Computed values

crystal; symmetry; method; remark; result
Rb₂CrSnBr₆ (rubidium chromium tin bromide); I4/mmm, no. 139; HSE06; -; magnitude of the largest Cr magnetic moment within atomic spheres 3.56 Bohr magnetons
K₂Co(CO₃)₂·4H₂O; P2₁/c, no. 14; HSE06; -; magnitude of the largest Co magnetic moment within atomic spheres 2.65 Bohr magnetons
FrTiBr3; C2/m; HSE06; -; magnitude of the largest Ti magnetic moment within atomic spheres 1.65 Bohr magnetons
Pr₂Br₅ (praseodymium bromide); P2₁/m, no. 11; HSE06; 4f moments left out; magnitude of the largest Pr magnetic moment within atomic spheres 0.18 Bohr magnetons
spinel CdCr₂O₄; -; HSE06; -; magnitude of the largest Cr magnetic moment within atomic spheres 2.51 Bohr magnetons
Ba₅V₅O₁₄ (barium vanadium oxide); C2, no. 5; HSE06; -; magnitude of the largest V magnetic moment within atomic spheres 1.48 Bohr magnetons
NaZrBr4; P2/m; HSE06; -; magnitude of the largest Zr magnetic moment within atomic spheres 0.49 Bohr magnetons
CsSnMoF₆ (cesium tin molybdenum fluoride); Imma, no. 74; HSE06; -; magnitude of the largest Mo magnetic moment within atomic spheres 1.72 Bohr magnetons
CaNiMoO(PO₄)₂; Pnma, no. 62; HSE06; -; "magnitude of the largest Ni magnetic moment within atomic spheres 1.71 Bohr magnetons; magnitude of the largest Mo magnetic moment within atomic spheres 0.94 Bohr magnetons"
Ce2TiPdAs2O2; P-4m2; HSE06; -; magnitude of the largest Ce magnetic moment within atomic spheres 0.92 Bohr magnetons
SnTa₃(PO₄)₆; R3, no. 146; HSE06; -; magnitude of the largest Ta magnetic moment within atomic spheres 0.39 Bohr magnetons
PaOI; R3̄m, no. 166; HSE06; -; magnitude of the largest Pa magnetic moment within atomic spheres 0.82 Bohr magnetons
PbUF₆ (lead uranium fluoride); Cmme, no. 67; HSE06; -; magnitude of the largest U magnetic moment within atomic spheres 1.68 Bohr magnetons
CePaV₂O₈ (cerium protactinium vanadium oxide); C2, no. 5; HSE06; -; magnitude of the largest V magnetic moment within atomic spheres 1.48 Bohr magnetons
KFe(SO₄)₂; C2/m, no. 12; HSE06; -; magnitude of the largest Fe magnetic moment within atomic spheres 4.09 Bohr magnetons
LiHgZn₂F₈ (lithium mercury zinc fluoride); Cmmm, no. 65; HSE06; -; "magnitude of the largest Hg magnetic moment within atomic spheres 0.34 Bohr magnetons; magnitude of the largest F magnetic moment within atomic spheres 0.16 Bohr magnetons"
Sr3CaIrO6; R-3c; HSE06; -; magnitude of the largest Ir magnetic moment within atomic spheres 0.51 Bohr magnetons
PdIr₂O₆ (palladium iridium oxide); P321, no. 150; HSE06; -; "magnitude of the largest Ir magnetic moment within atomic spheres 0.46 Bohr magnetons; magnitude of the largest O magnetic moment within atomic spheres 0.15 Bohr magnetons"
CaV(PO4)2; C2/m; HSE06; -; magnitude of the largest V magnetic moment within atomic spheres 0.79 Bohr magnetons
Li₄CoFe₃(PO₄)₄; Pm, no. 6; HSE06; -; "magnitude of the largest Fe magnetic moment within atomic spheres 3.46 Bohr magnetons; magnitude of the largest Co magnetic moment within atomic spheres 2.64 Bohr magnetons"
SrMnF4; I4/mcm; HSE06; -; magnitude of the largest Mn magnetic moment within atomic spheres 4.23 Bohr magnetons
SrAgCoF₆ (strontium silver cobalt fluoride); P4₂nm, no. 102; HSE06; -; "magnitude of the largest Co magnetic moment within atomic spheres 3.19 Bohr magnetons; magnitude of the largest F magnetic moment within atomic spheres 0.13 Bohr magnetons"
Li₅CrBr₂Cl₆; Cmmm, no. 65; HSE06; -; magnitude of the largest Cr magnetic moment within atomic spheres 2.81 Bohr magnetons
K₃LiPtO₄ (potassium lithium platinum oxide); C2/c, no. 15; HSE06; -; "magnitude of the largest Pt magnetic moment within atomic spheres 0.73 Bohr magnetons; magnitude of the largest O magnetic moment within atomic spheres 0.35 Bohr magnetons"
MnCr₂F₈ (manganese chromium fluoride); I4̄2m, no. 121; HSE06; -; "magnitude of the largest Mn magnetic moment within atomic spheres 4.24 Bohr magnetons; magnitude of the largest Cr magnetic moment within atomic spheres 2.42 Bohr magnetons"
AgBi₂F₁₂ (silver bismuth fluoride); P1̄, no. 2; HSE06; -; magnitude of the largest Ag magnetic moment within atomic spheres 0.66 Bohr magnetons
Rb2TiF5; Immm; HSE06; -; magnitude of the largest Ti magnetic moment within atomic spheres 0.72 Bohr magnetons
CoFeP4O12; C2/c; HSE06; -; "magnitude of the largest Fe magnetic moment within atomic spheres 3.48 Bohr magnetons; magnitude of the largest Co magnetic moment within atomic spheres 2.64 Bohr magnetons"
BaMnF₅ (barium manganese fluoride); C2/c, no. 15; HSE06; -; magnitude of the largest Mn magnetic moment within atomic spheres 3.24 Bohr magnetons
Li₂Fe₄O₃F₈; P1̄, no. 2; HSE06; -; "magnitude of the largest Fe magnetic moment within atomic spheres 3.98 Bohr magnetons; magnitude of the largest F magnetic moment within atomic spheres 0.13 Bohr magnetons"
SrMnSeO₆; P312, no. 149; HSE06; -; magnitude of the largest Mn magnetic moment within atomic spheres 2.60 Bohr magnetons
NaBi₂IrO₆ (sodium bismuth iridium oxide); P2₁/c, no. 14; HSE06; -; "magnitude of the largest Ir magnetic moment within atomic spheres 0.81 Bohr magnetons; magnitude of the largest O magnetic moment within atomic spheres 0.24 Bohr magnetons"